Calculated properties

Task: estimate the DFT (PBE) result for MgBeB2C (No. 62).
Answer: theoretical density 2.47 g/cm3, signed distance to the hull of all other phases (positive above) 121 meV/atom and energy of cohesion 5.16 eV atom⁻¹